formula & space group & observed & method & result \\
\hline
Ba$_{3}$LaTi$_{4}$O$_{12}$ & No. 194 & - & DFT-r2SCAN & formation energy -3.44 eV/atom \\
PtSe2 & Fd-3m & PtSe2 (P-3m1): density = 9.53 g/cm³ & DFT-HSE06 & calculated least direct gap 1.60 eV; density 8.21 g/cm³; energy above competing phases -129 meV/atom \\